Computed values

Within DFT (PBEsol), monoclinic Sc4Nb6Ge5As (Cm) (small pair separation) is found to have a DOS within ~0.4 eV of E_F of 0.543 states/eV per atom and a pair interaction energy (negative = attractive) of -0.160 eV. Within HSEsol, Mn3Pt (Pm-3m) (remark: doubtful: the result may owe much to the strain of another method's geometry) is found to have a net spin moment of 2.94 Bohr magnetons per atom. tetragonal EuCo2P2(100) surface (I4/mmm) (film thickness 7.6 Å) was studied in DFT (PBEsol), where its E_vac − E_F equals 4.01 eV. tetragonal BeAg2SnSe4(100) surface (I-4) (film thickness 8.8 Å) was studied in N12-SX, where its calculated minimum direct band gap equals 1.734 eV.